Simulation summary

At the SOGGA level, Ta4GaZnC2 (P-6m2, hexagonal) shows a DOS within ~0.2 eV of EF of 0.345 states/eV per atom.